* junction between β-Ga₂O₃ and β-(Al₀.₃₇₅Ga₀.₆₂₅)₂O₃ (substrate: β-Al₀.₂₅Ga₁.₇₅O₃(001)): a dielectric-dependent hybrid+SOC (remark: this method failed a lab check: barrier for holes) VBO (β-Ga2O3 relative to β-(Al0.375Ga0.625)2O3) 0.056 eV